Computed values

Within DFT-r2SCAN, InZr3 (space group Cmcm, No. 63) is found to have a bulk modulus of 91 GPa.